compound & space group & system & functional & result \\
\hline
ordered Mg$_{0.4}$Cd$_{0.2}$Zn$_{0.4}$O & R3m, no. 160 & - & PBE & volume 13.1 Å³/atom \\
Ga3 Mg2 O8 Sc1 & Cm, no. 8 & biaxially strained by +0.75% in the (001) plane & LDA & calculated band gap 2.35 eV \\
Hf2 S5 Se1 Zr1 & P3m1, no. 156 & biaxially strained by +1.5% in the (0001) plane & LDA & calculated band gap 0.62 eV \\
Al1 Co1 Ir1 Ti1 & Pmmm, no. 47 & biaxially strained by -2% in the (010) plane & PBE & longest distance from Al to its first shell of neighbours 2.866 Å; strain normal to the (010) plane 1.879 % \\